First-principles data

Calculations on Ba2ZrNbO6 in Fm-3m, no. 225 (P = 2 GPa) with HSE06 yield a calculated band gap of 0.0 eV.

Calculations on AlGa3N2Sb2 in P3m1, no. 156 with HSE06 yield a volume of 18 Å^3/atom.

Calculations on Sr2Ag2AsPO8 in Amm2 (-1% uniaxial strain along [010]) with r2SCAN yield a distance from silver to the furthest atom in its first coordination sphere of 2.550 Å and a mean transverse normal strain of 0.308 %.

With MACE-MPA-0 (machine-learned potential), we obtain for HfCu4ZnAl2 in P4/mmm a min. optical phonon freq. at Γ (imag. as negative) of 69.55 cm^-1.

Calculations on ZnSe (shear strain of +5.4% between the [110] and [001] directions) with Stillinger-Weber (force field) yield a strain energy per atom of 6.426 meV per atom and a shear component of the stress tensor of 1.720 GPa.

Calculations on CdMgZn3STe4 in Cm, no. 8 with MACE-MPA-0 (machine-learned potential) yield a compression modulus of 44 GPa.

Calculations on WGe2 in I4/mmm, no. 139 (uniaxial [110] strain of +0.5%) with HSE06 yield a min. optical phonon freq. at Γ (imag. as negative) of 162.6 cm^-1.

With MS2, we obtain for WC-type MoN a DOS within ~0.2 eV of EF of 0.545 states/eV per atom and an average Fermi velocity of 6.384 10⁵ m/s.